Calculated properties

r2SCAN+rVV10 with HSE06 band edges gives Fm-3m MgO(100) on P-4m2 AlInP2(001) [zincblende (100)], fit 3 a valence band offset Ev(MgO) − Ev(AlInP2) of -2.10 eV and a conduction band offset Ec(MgO) − Ec(AlInP2) of 2.41 eV. r2SCAN+rVV10 with HSE06 band edges predicts that the SrGd2O4(001)/tetragonal HfO2(100) heterojunction (remark: 4f levels left out) has a valence band offset Ev(SrGd2O4) − Ev(HfO2) of 1.23 eV and a conduction band offset Ec(SrGd2O4) − Ec(HfO2) of 0.0165 eV. r2SCAN+rVV10 with HSE06 band edges gives the RbBr(100)/Rb2PtCl6(100) heterojunction a valence band offset Ev(RbBr) − Ev(Rb2PtCl6) of 0.00873 eV and a conduction band offset Ec(RbBr) − Ec(Rb2PtCl6) of 2.35 eV. r2SCAN+rVV10 with HSE06 band edges predicts that the KMgF3(100)/KZnF3(100) heterojunction has a valence band offset Ev(KMgF3) − Ev(KZnF3) of -1.26 eV and a conduction band offset Ec(KMgF3) − Ec(KZnF3) of 2.16 eV.